First-principles data

formula; space group; system; theory; remark; result
slab model of the orthorhombic Pca21 Hf0.5Zr0.5O2 (011) surface (free-standing, 4 cation layers); -; polar axis c, Hf and Zr in alternate planes, with 1 × (F⁻ added on the positive face and O replaced by F on the negative face) per 37 Å² cell; r2SCAN+rVV10; not checked against measurements; "surface energy (mean of both faces, relative to the crystal and free HF and H2O at 0 K) 1.09 J/m²; energy relative to the bulk monoclinic (P21/c) phase and free HF and H2O at 0 K 676.2 meV per cation; energy of the crystal that it was cut from relative to the bulk monoclinic (P21/c) phase 38.7 meV per cation; energy change from the bare film (per pair of charges put on the faces, taking up HF and giving off H2O, negative if favorable) -4.368 eV; vacuum level at the polarization's positive face minus that at its negative face 1.87 eV; change in ionisation energy from the bare film (from the bulk band edge, mean of both faces) 1.11 eV"
clean Si-Co-Si trilayer-terminated CoSi2(111); -; "C atom (bonded to 3 H and N; one of 2 alike) of intact adsorbed HNMe2, coverage 0.91 per nm²"; r2SCAN+rVV10; -; "bond length C-H 1.09 Å; bond length C-N 1.48 Å; height above the adsorbate-free surface's top heavy atom 2.6 Å"
coherent rutile TiO2/HfO2 multilayer with periodic (110) stacking; -; 2 and 2 cation planes in turn, stress-free, space group P-1, the ideal rutile cell's axes a ≤ b, single domain at 0 K and fixed strain; PBEsol; "the same calculation in r2SCAN+rVV10 missed its lab check; undoped rutile TiO2 comes out much too soft"; "mean static permittivity 51.3; static permittivity normal to the layers 44.4; static permittivity along a 33.8; static permittivity along b 35.1; static permittivity along c 85.2"
gaseous HfS; -; name: hafnium monosulfide; ωB97M-V//ωB97X-D3(BJ); -; "Hf 5d share of the extra electron's orbital in the relaxed anion 94 %; share of the extra electron's orbital in the relaxed anion that lies outside the free atoms' occupied shells 6 %; root-mean-square radius of the extra electron's orbital in the relaxed anion 1.5 Å"
hexagonal close-packed Na; -; r2SCAN structure; LAK + Boltzmann transport with a constant mean free path; the same calculation in r2SCAN missed its lab check; "apparent carrier density from the size of the mean Hall coefficient at 295 K 2.65 ×10²² cm⁻³; Hall mobility at 295 K per nm of mean free path 1.65 cm²/(V s)"
gaseous Rh(Me-amd); -; name: (N,N'-dimethylacetamidinato)rhodium; ωB97X-D3(BJ); a ground state's spin is unsure; "Rh-N distance (center to ligand) 2.035 Å; N-Rh-N angle 65 degrees"
pristine Cu(111); -; "reaction RuO4 → RuO3* + O* at a full inhibitor layer of hexafluoroacetylacetone (enol) (bound by Hhfac → C5HO2F6* + ½ H2; 2.7 per nm²), less one molecule per cell,, 1.48 nm² cell"; r2SCAN+rVV10; "an unconfirmed saddle; the inhibitors move aside, over an unknown barrier"; "Bader charge of the reacting Cu atom at the transition state 0.17 e; Bader charge of the reacting Ru atom at the transition state 1.53 e; Bader charge of the reacting O atom at the transition state -1.04 e"
Ti(OH)4(H2O)2 + C4H4O4 = TiO(C4H2O4)(H2O)3 + 2 H2O (aqueous); -; ligand, in any protonation state: maleate; PBE0-D3(BJ)/SMD//B3LYP-D4 with no outer waters; not checked against measurements, and ωB97M-V/SMD's mean absolute error on binding constants is 8.1 log units; log10 of the equilibrium constant at 25 °C 7.4
fragmentation of gas-phase C(OH)2⁺ to OH⁺ and neutral C(OH); -; -; ωB97M-V//ωB97X-D3(BJ); not checked against measurements; dissociation energy at 0 K 8.64 eV
gaseous InOI⁻; -; doublet, anion of: iodooxoindium; ωB97X-D3(BJ); -; "harmonic wavenumber (mode 1 of 3 in ascending order) 81 cm-1; harmonic wavenumber (mode 2 of 3 in ascending order) 144 cm-1; harmonic wavenumber (mode 3 of 3 in ascending order) 539 cm-1"
Pt2CdZn; P4/mmm; (101) top surface, current in that plane and perpendicular to [010], single crystal with fully diffuse surfaces; r2SCAN + a Boltzmann size-effect model; "not checked against measurements; its bulk resistivity comes from a calculation that missed its lab check"; "square-wire resistivity at 295 K (5 nm wide) 22.2 μΩ cm; square-wire resistivity at 295 K (10 nm wide) 12.6 μΩ cm; square-wire resistivity at 295 K (20 nm wide) 7.69 μΩ cm"
reaction GeCl3(OSiH3)(g) → GeCl3(g) + SiH3O(g); -; -; ωB97M-V//ωB97X-D3(BJ); not checked against measurements; bond dissociation energy at 0 K 4.28 eV